DFT results

Crystal	Space group	Case	Theory	Remark	Defect formation energy [eV]
Nb<sub>2</sub>WAlC<sub>2</sub>	P3m1	neutral vacancy on the W sublattice (VW) (6-fold site), vs. pure elements, 48 atoms/cell	TM	doubtful: it includes the strain energy of another functional's geometry	2.05
Cs3RbTe2	P-4m2	neutral Cs vacancy (site 2 of 3), 24-atom cell, from the pure elements	GGA-PBEsol	-	2.58
Pd<sub>7</sub>Ag<sub>6</sub>	R-3m	neutral vacancy on the Ag sublattice (VAg) (8-fold site), Pd-rich environment, 52 atoms per supercell	PET-OMat-S (machine-learned potential)	-	1.02
Ga3Al3PAs5	Pm	neutral Al vacancy (site 3 of 3), 24-atom cell, from the pure elements	GGA-PBEsol	doubtful	3.79
LaTa6Sn6	P6/mmm	neutral Sn vacancy (site 1 of 3), 26-atom cell, from the pure elements	rev-vdW-DF2	doubtful: it includes the strain energy of another functional's geometry	3.60
GaAl<sub>7</sub>P<sub>8</sub>	P3m1	neutral antisite Al on the Ga sublattice (AlGa), vs. pure elements, 64 atoms/cell	r²SCAN	-	-0.46
HfTa3C4	I4/mmm	neutral Ta vacancy (site 2 of 2), 32-atom cell, from the pure elements	r2SCAN+SOC	doubtful: it includes the strain energy of another functional's geometry	4.68
CrNi2	I4/mmm	neutral Ni vacancy, 27-atom cell, Ni-rich	GGA-PBEsol	-	2.16
IrCuAl<sub>2</sub>	Cmme	neutral antisite Al on the Ir sublattice (AlIr), vs. pure elements, 32 atoms/cell	PET-OMat-S (machine-learned potential)	-	3.59
PtAgBi<sub>2</sub>O<sub>6</sub>	R3	neutral vacancy on the O sublattice (VO) (3-fold site), vs. pure elements, 30 atoms/cell	BLYP	doubtful: it includes the strain energy of another functional's geometry	1.62
NaZr2TiF11	C2/m	neutral F vacancy (site 2 of 5), 30-atom cell, from the pure elements	HSE	doubtful: it includes the strain energy of another functional's geometry	6.09
Ba<sub>6</sub>S<sub>5</sub>Te	C2/m	neutral vacancy on the S sublattice (VS) (site 3 of 3), vs. pure elements, 36 atoms/cell	HSE	doubtful: it includes the strain energy of another functional's geometry	5.02
SrCo<sub>2</sub>N<sub>2</sub>	I4/mcm	neutral B interstitial defect (B<sub>i</sub>), vs. pure elements, 30 atoms/cell	SCAN+rVV10	doubtful: it includes the strain energy of another functional's geometry	0.98
Ti<sub>5</sub>NbAl<sub>2</sub>C<sub>4</sub>	P3m1	neutral vacancy on the C sublattice (VC) (site 4 of 4), vs. pure elements, 48 atoms/cell	r2SCAN+SOC	doubtful: it includes the strain energy of another functional's geometry	2.65
ZrBr2I2	P-1	neutral Cu interstitial, 30-atom cell, from the pure elements	r2SCAN+D3(BJ)	-	1.47
CaNi5Al7	Imm2	neutral Al vacancy (next to 8 Al, 1 Ca and 5 Ni), 26-atom cell, from the pure elements	PET-OMat-S (machine-learned potential)	-	2.20
Au<sub>3</sub>VSe<sub>4</sub>	P-43m	neutral vacancy on the vanadium sublattice (v<sub>V</sub>), vs. pure elements, 32 atoms/cell	HSE	doubtful: it includes the strain energy of another functional's geometry	4.68
MgPb3SnS5	Cm	neutral Pb interstitial, 30-atom cell, from the pure elements	vdW-DF3-opt1	doubtful: it includes the strain energy of another functional's geometry	2.13
Sc<sub>6</sub>Sb<sub>2</sub>As<sub>3</sub>Te	C2/m	neutral antisite Sc on the Sb sublattice (ScSb), vs. pure elements, 36 atoms/cell	HSE	doubtful: it includes the strain energy of another functional's geometry	4.50
Ga<sub>4</sub>Al<sub>4</sub>N<sub>7</sub>As	Cm	neutral vacancy on the N sublattice (VN) (site 2 of 7), vs. pure elements, 32 atoms/cell	SevenNet-l3i5 (machine-learned potential)	-	3.45
ZrSn<sub>3</sub>SSe<sub>7</sub>	P1	neutral antisite S on the Se sublattice (SSe) (site 1 of 7), vs. pure elements, 24 atoms/cell	PET-OMat-S+D3(BJ) (machine-learned potential)	-	-0.39
CeCr2CSi2	P4/mmm	neutral Cr vacancy, 24-atom cell, from the pure elements	r²SCAN	-	2.18
ZrPd<sub>6</sub>Bi	P4/mmm	neutral antisite Zr on the Pd sublattice (ZrPd) (next to 8 Pd and 4 Zr), vs. pure elements, 32 atoms/cell	HSE	doubtful: it includes the strain energy of another functional's geometry	1.29
Mn2IrCo2PtGa2	P-4m2	neutral Ir-on-Co antisite (site 2 of 2), 32-atom cell, from the pure elements	r2SCAN+rVV10	-	-0.38